Computed values

formula & system & functional & remark & energy of the transition state relative to the neutral dangling bond alone and H2 in the gas [eV] \\
\hline
•Si≡C3 defect near the SiO₂/4H-SiC(11̄00) interface & 0.2 Å into the 4H-SiC from interface 1, total charge 0, reaction: Si• + H2 → Si-H + H & hybrid DFT (HSE06) & one path at one site in one model; a doubtful saddle; no saddle lies above both ends; this method missed its lab check & 0.99 \\